{"compound": "amorphous mixed oxide of indium, gallium and zinc in the atomic proportions 3:1:1", "system": "Zn atom (bonded to 4 O; 2.20 Å from the defect) at an O vacancy holding one H (charge -1; as H on metal; the missing O was bonded to 3 In and 1 Zn; nearest metals In at 2.0 Å, Zn at 2.2 Å, In at 2.3 Å, In at 2.3 Å and Ga at 3.0 Å)", "method": "LAK on r2SCAN geometries", "remark": "such values missed their lab check; a learned potential made the glass; it may ionize in a larger cell; metals trap two of the electrons, and in HSE06 such forms are almost never as stable as charge +1; includes a lasting rearrangement of the glass", "C_Q(⁶⁷Zn) [MHz]": -27.3}
{"compound": "otherwise clean InN(10-10)", "system": "reaction Ga(C2H5)3(g) + NH2* → NH(Ga(C2H5)2)* + C2H6(g) (exchange with a surface group; the two bonds swap partners) at a surface In atom, a neighbouring N bears H, 1.61 nm² cell", "method": "r2SCAN+rVV10", "remark": "not checked against measurements; other bonds change too; the surface rearranged as it relaxed", "E_rxn (separated products vs. separated reactants) [eV]": 0.01, "ΔE_rxn from the separated reactants to the adsorbed products, prior to desorption [eV]": -0.44, "energy needed to release the adsorbed product into the gas phase [eV]": 0.45}
{"compound": "oxygen vacancy (V_O) in amorphous indium zinc oxide with In:Zn = 1:1", "system": "sample of 25 electron-trapping sites, Fermi energy at the conduction band edge", "method": "hybrid DFT (HSE06)", "remark": "a learned potential made the glass; not checked against measurements", "percentage of sites with q = +2 as the lowest-energy charge state [%]": 76, "percentage of sites with q = 0 as the lowest-energy charge state [%]": 24}
{"compound": "beta-Si3N4 (0001) surface, 6.0 NH2/nm² + 6.0 NH/nm²", "system": "reaction Ni(CO)4 → Ni(CO)3* + CO (neutral ligand's displacement), 1.50 nm² surface cell", "method": "transition-state theory on ωB97M-V//r2SCAN+rVV10", "remark": "not checked against measurements", "log10(k/s⁻¹) from the adsorbed state at 300 °C": 6.4, "log10(k/s⁻¹) from the adsorbed state at 400 °C": 7.6}
{"compound": "α-cristobalite SiO2 cut along the (101) plane and hydroxylated to 4.9 Q³ Si–OH groups per nm²", "system": "etch step (*CH2)SiF3 + HF(g) + NH3(g) → *CH3 + NH3(g) + SiF4(g) (HF breaking the last Si-C back bond, with NH3 as the proton's relay), 1.63 nm² surface cell", "method": "RPBE//r2SCAN+rVV10", "remark": "r2SCAN+rVV10 missed its lab check on barriers; a barrierless path may exist; a higher saddle may lie on the way; the saddle covers only a later part of the step; the saddle covers only part of the step", "reverse activation energy relative to the adsorbed products [eV]": 1.72}
{"compound": "second intermediate state on the reaction path for Hf–O bond rupture by HF in water-solvated Hf(OH)3-OHf(OH)3 (cluster model for HfO2)", "system": "no further explicit waters, etchant at 1 mol/L, a path on which the metal first binds the new group; at this point: with the bond whole and a new group other than water on the metal", "method": "B3LYP-D4/C-PCM", "distance between the central Hf and the leaving O [Å]": 2.237, "Hf–F bond distance (new bond) [Å]": 1.998, "angle θ between the newly formed bond and the bond to the leaving group (LG) [°]": 179}
{"compound": "boron nitride (BN)", "system": "recoiling N atom, hexagonal BN structure, bonded to 3 B, 192-atom cell at 0 K, at r2SCAN+rVV10's lattice, kicked about 3° off [11-20], 33° from pointing at a bonded neighbour, on a line that passes 0.1 Å from the N atom 2.5 Å ahead", "method": "r2SCAN molecular dynamics", "maximum PKA displacement at a recoil energy of 35.7 eV [Å]": 3.31}
{"compound": "conversion of surface-bound Rh(N,N′-dimethylacetamidinato)(CO)2 into Rh(CH3NC(CH3)NCH2)(CO)2* and an adsorbed H atom on a (111) rhodium surface with 10.2 coadsorbed O atoms per nm²", "system": "1.57 nm² cell, Me-amd: N,N'-dimethylacetamidinate", "method": "r2SCAN+rVV10//rev-vdW-DF2", "remark": "the same calculation in rev-vdW-DF2 missed its lab check on clean surfaces' barriers; the slab's lower magnetic state isn't used", "E_TS − E_IS, with the adsorbed reactant as initial state [eV]": 1.14}
{"compound": "MoO2Cl2 on O-precovered Pt(111) (quarter monolayer, fcc hollows, 2×2 periodicity)", "system": "non-dissociative adsorption, θ = 0.94 nm⁻²", "method": "r2SCAN+rVV10", "remark": "the program warned about an electronic state; a bond of the surface opens", "shortest Cl(adsorbate)-Pt(surface) bond length [Å]": 2.42, "shortest O(adsorbate)-Pt(surface) bond length [Å]": 2.02, "shortest Mo(adsorbate)-O(surface) bond length [Å]": 1.81, "largest adsorption-induced change in Mo-Cl bond length [Å]": 0.235, "largest adsorption-induced change in Mo-O bond length [Å]": 0.133}
{"compound": "the third intermediate in the aqueous cleavage of the Si-N bond of SiF3-N(SiH3)2 (a cluster model of silicon nitride) by F⁻", "system": "6 further explicit waters, etchant at 1 mol/L, associative path; at this point: adduct", "method": "B3LYP-D4/C-PCM", "distance between the central Si and the leaving N [Å]": 2.046, "Si–O bond distance (new bond) [Å]": 1.736, "angle θ between the newly formed bond and the bond to the leaving group (LG) [°]": 90}
{"compound": "alpha-quartz GeO2", "space_group": "P3121", "system": "V migration by the interstitial mechanism, path: the lowest for long-range travel along one line, charge +2", "method": "DD-r2SCAN", "remark": "not checked against measurements", "migration energy [eV]": 0.38}
{"compound": "non-crystalline In-Ga oxide of metal composition In:Ga = 2:1", "system": "Ga atom (with a share of the trapped electrons; neighbours O at 1.80, 1.85 and 1.86 Å; nearest metal In at 2.63 Å; 3.66 Å from the defect) at interstitial H (charge -1; as a hydroxyl; nearest metals In at 2.6 Å, In at 2.6 Å, In at 2.6 Å, Ga at 2.8 Å and In at 2.9 Å)", "method": "DFT (r2SCAN)", "remark": "such values missed their lab check; a learned potential made the glass; it may ionize in a larger cell; metals trap two of the electrons, and in HSE06 such forms are almost never as stable as charge +1", "⁷¹Ga quadrupole coupling constant (C_Q) [MHz]": 33.0, "η_Q": 0.30}
{"compound": "interstitial O beneath the mixed Si/Ti-terminated (131) surface of C54 TiSi2", "system": "axes chosen so that a < b < c, 1.4 oxygen atoms per square nanometre, most stable site down to 2.15 Å below the surface", "method": "RPBE on rescaled rev-vdW-DF2 geometries", "remark": "the same calculation in rev-vdW-DF2 missed its lab check on pure metals; run without spin, though it may be magnetic", "energy change on absorbing O from H2O(g) and releasing H2(g) (negative if energetically favourable) [eV]": 0.75, "energy with respect to surface-adsorbed O [eV]": 2.28}
{"compound": "the gas-phase oxidative addition Cu(acac) + SiH2Cl2 → Cu(SiH2Cl)(acac)Cl", "system": "acac: acetylacetonate", "method": "r2SCAN-D4 on a saddle from the learned potential OrbMol-v2", "remark": "not checked against measurements; DFT didn't confirm this saddle", "E(TS) − E(separated reactants), triplet path [kJ/mol]": 93.0}
{"compound": "Si(CH3)(OH)2–OSiH3 + HF2⁻(aq) (Si–O cleavage, low-k SiCOH cluster model)", "system": "1 extra explicit H2O, 1 M etchant, associative mechanism", "method": "ωB97M-V/SMD//B3LYP-D4", "remark": "this method missed its lab check; the change with temperature is unreliable; with so few waters the barrier may be far off", "effective activation Gibbs energy at 80 °C (maximum rise above the lowest preceding minimum, reactants included) [kJ/mol]": 61.9, "log10 of the pseudo-first-order Eyring rate constant per bond in s⁻¹ at 80 °C and 1 mol/L etchant": 3.7}
{"compound": "hydroxylated monoclinic HfO2(-111), with 2.3 terminal OH, 2.3 bridging OH and 2.3 H2O per nm²", "system": "reaction O-H* + ZnEt2 → O-ZnEt* + C2H6 (first ligand exchange), 1.31 nm² cell", "method": "r2SCAN+rVV10", "remark": "not checked against measurements; other bonds change too", "E_rxn (separated products vs. separated reactants) [eV]": -1.38, "ΔE_rxn from the separated reactants to the adsorbed products, prior to desorption [eV]": -1.68, "energy needed to release the adsorbed product into the gas phase [eV]": 0.30}
{"compound": "Sb segregated at the Σ9 (221)[1-10] symmetric tilt grain boundary in bcc Mo", "system": "0.89 nm² per solute atom", "method": "RPBE", "remark": "the same calculation in r2SCAN missed its lab check", "segregation energy at the most stable site, relative to a substitutional site in bulk Mo (negative = favorable segregation) [eV]": -1.13}
{"compound": "AlH(CH3)2/RuAl(100) (Al-terminated, Al precoverage 14.9 nm⁻²)", "system": "surface cell area 1.07 nm²", "method": "rev-vdW-DF2", "remark": "the layer is metastable", "minimum Al-Al bond length between adsorbate and surface [Å]": 2.65, "shortest adsorbate-to-substrate H–Al bond distance [Å]": 1.67, "adsorbate Al–C bond length [Å]": 1.97, "adsorbate Al–H bond length [Å]": 1.81}
{"compound": "wurtzite-phase Al0.67Sc0.33N(0001) layer between two tungsten (110) contacts held at the same potential", "system": "8 cation planes thick, ordered alloy with zigzag chains of the rarer cation, bcc W strained to fit the film, abrupt single-domain model, with 2/3 N added for each outermost cation at its top interface, polarized toward the top interface", "method": "LDA on r2SCAN+rVV10 geometries", "remark": "not checked against measurements", "out-of-plane electric field in the film (negative when opposite to the polarization) [MV/cm]": 5.6}
{"compound": "aqueous [Zr(C4H4O6)(OH)(H2O)4]⁺ ion", "system": "distorted pentagonal bipyramidal, singlet, ligand bound by 1 alcohol O and 1 carboxyl O, protonated at alcohol O and carboxyl O; ligand, in any protonation state: L-tartrate", "method": "B3LYP-D4/C-PCM with no outer waters", "Zr–O_alcohol distance to the ligand [Å]": 2.022, "bond length r(Zr–O) to the ligand's carboxyl group [Å]": 2.167, "Zr–O(hydroxo) bond length [Å]": 1.968, "shortest Zr–OH2 bond length [Å]": 2.286, "d_max(Zr–OH2) [Å]": 2.341}
{"compound": "ditantalum carbide (Ta2C)", "space_group": "P-3m1, #164", "system": "migration of the chlorine interstitial, host C pushed off its site and replaced by Cl in the relaxed initial state", "method": "DFT (r2SCAN)", "remark": "not checked against measurements; the lowest interstitial has a host atom off its site, which may take a high barrier to reach; in the undisturbed crystal it would dissolve less, bind to vacancies more strongly and perhaps move faster; one hop wasn't confirmed by a DFT saddle, so a barrier may be higher; reaching this path from the most stable site may cost more", "energy barrier to diffusion parallel to the (001) plane uncorrected for zero-point vibrations [eV]": 2.33, "E_m in the (001) plane (incl. ZPE) [eV]": 2.33}
{"compound": "Ir(cyclo[CCH2CH2CHCHCH2CH2CH])(EtCp) adsorbed on Ir(100)", "method": "rev-vdW-DF2", "remark": "this method missed its lab check; an adsorbate's ring lies on the surface, and has nearly left its metal", "ΔE_f (vs. Ir(s), CH4(g), H2(g)) [eV]": 10.73}
{"compound": "monoclinic gallia", "system": "Ca_Ga–Cl_O, charge +2, spin 1, on the Ga site with 4 O at a mean 1.84 Å and the O site with 3 Ga at a mean 1.91 Å, about C1 symmetry", "method": "PBEsol on HSE06 geometries", "sum of Ca atomic spin populations [electrons]": 0.01, "sum of Cl atomic spin populations [electrons]": 0.01, "sum of Ga atomic spin populations [electrons]": -0.03, "sum of O atomic spin populations [electrons]": 2.00}
{"compound": "InGaZnO4 (amorphous, 6.9 surface OH per nm²)", "system": "Si atom (in a molecule with no bond to the surface; bonded to 3 H and N) of intact adsorbed SiH3(NiPr2), coverage 0.86 × 10¹⁴ cm⁻²", "method": "PBEsol ΔSCF on r2SCAN+rVV10 geometries", "remark": "its lab check passed, but had no case like this; one small patch, and a learned potential made the glass; the surface is metastable, as it has a lower form", "binding energy E_b of the silicon 2p3/2 level with respect to the vacuum level of the surface without adsorbates (calibrated to one measured line) [eV]": 105.59}
{"compound": "Ru(0001) with a quarter monolayer of atomic oxygen adsorbed at hcp hollows in a (2×2) arrangement", "system": "I atom (bonded to H, and to Ru of the surface) of intact adsorbed HI, coverage 0.99 × 10¹⁴ cm⁻²", "method": "RPBE ΔSCF on r2SCAN+rVV10 geometries", "remark": "its lab check passed, but had no case like this; at best metastable, as a reacted form is lower", "I 3d5/2 core-level binding energy relative to E_F (calibrated against one experimental peak) [eV]": 620.74}
{"compound": "Si0.5Ge0.5(100)(2×1) with two Cl per dimer (one on each atom)", "system": "etch step (*Si)GeCl3 + *Si-Cl → *Si-*Si + GeCl4(g), where the two that stay were already bonded before the step (GeCl4 leaving, with a neighbour's Cl; once the site has reacted with 2 HCl), scission of the 2.45 Å bond at the Ge with starting bonds Ge-Cl 2.15, 2.16, 2.16 Å and Ge-Si 2.45 Å, in-plane cell area 1.22 nm²", "method": "RPBE//r2SCAN+rVV10", "remark": "r2SCAN+rVV10 missed its lab check on barriers; a higher saddle may lie on the way; includes the strain of a crowded layer; one random arrangement of the alloy; the saddle covers only part of the step", "E_a [eV]": 0.16, "effective activation energy E_a,eff (largest rise from any state to any subsequent state, desorption included) [eV]": 0.16}
{"compound": "clean (0001) surface of cobalt", "system": "surface Co atom (bonded to 9 Co, and to I of the adsorbate; 0.1 Å above the adsorbate-free surface's top heavy atom; one of 2 alike) beside intact adsorbed EtI, coverage 1.19 × 10¹⁴ cm⁻²", "method": "r2SCAN ΔSCF on r2SCAN+rVV10 geometries", "remark": "its lab check passed, but had no case like this; its calibration, in a metal, may not carry over; at best metastable, as a reacted form is lower; about the mean of a spin-split line", "Co 2p3/2 core-level binding energy relative to E_F (calibrated against one experimental peak) [eV]": 778.27}
{"compound": "amorphous SiO2 on an amorphous InGaZnO4 substrate", "system": "O atom (bonded to 2 Ga at 1.82 to 1.88 Å and 1 Zn at 1.94 Å; 2.8 Å from the defect's centre; 5.6 Å into the amorphous InGaZnO4 from the interface) at an O vacancy with added F (charge +1; 6.4 Å into the amorphous InGaZnO4 from the interface) in a stack", "method": "r2SCAN ΔSCF on HSE06 geometries", "remark": "atoms' shifts narrowly missed their lab check; one small model of the interface", "defect-induced shift in the O 1s binding energy of the same atom [eV]": 0.80}
{"compound": "gaseous In(O2CH)2", "system": "name: bis(formato)indium", "method": "binary-encounter-Bethe (BEB) theory on G0W0 levels//ωB97X-D3(BJ)", "remark": "not checked against measurements", "peak position of the electron-impact ionization cross section [eV]": 94}
{"compound": "diamond cubic elemental silicon", "space_group": "Fd-3m, #227", "system": "Au_Si–Ge_Si, charge +1, spin 1, about Cs symmetry, nucleus: Au with 3 Si at 2.43 Å and 1 Ge at 2.57 Å, part of the defect and with the most spin", "method": "hybrid DFT (HSE06)", "remark": "transition-metal guests' couplings missed their lab check; the ground state is unsure; the orbital term is left out, and may be large", "principal component of the ¹⁹⁷Au HFC tensor with the smallest absolute value [MHz]": -30.3, "middle-magnitude ¹⁹⁷Au hyperfine A-tensor eigenvalue [MHz]": -31.4, "¹⁹⁷Au principal hyperfine coupling constant of largest magnitude [MHz]": -61.3, "¹⁹⁷Au isotropic hyperfine coupling from core spin polarization [MHz]": -2.99}
{"compound": "ligand-exchange pathway from VOCl3 + AlI3 to VOCl2I + AlClI2 in the gas phase", "method": "collision-limit rate theory on r2SCAN-D4//ωB97X-D3(BJ)", "remark": "not checked against measurements; no saddle was found, and the real rate may be far lower", "log10 of an upper limit on the rate constant (cm³ molecule⁻¹ s⁻¹) at 100 °C in the high-pressure limit": -9.7, "log10 of an upper limit on the rate constant (cm³ molecule⁻¹ s⁻¹) at 200 °C in the high-pressure limit": -9.6, "log10 of an upper limit on the rate constant (cm³ molecule⁻¹ s⁻¹) at 300 °C in the high-pressure limit": -9.6, "log10 of an upper limit on the rate constant (cm³ molecule⁻¹ s⁻¹) at 400 °C in the high-pressure limit": -9.6}
{"compound": "gas-phase protolysis NiCp2 + PH3 → Ni(PH2)Cp + CpH", "method": "transition-state theory with Eckart tunneling on PW6B95-D3(BJ)//ωB97X-D3(BJ)", "remark": "the same calculation in ωB97M-V missed its lab check on rates", "log10(k_∞/cm³ molecule⁻¹ s⁻¹) at 100 °C": -31.1, "log10(k_∞/cm³ molecule⁻¹ s⁻¹) at 200 °C": -27.2, "log10(k_∞/cm³ molecule⁻¹ s⁻¹) at 300 °C": -24.6, "log10(k_∞/cm³ molecule⁻¹ s⁻¹) at 400 °C": -22.7}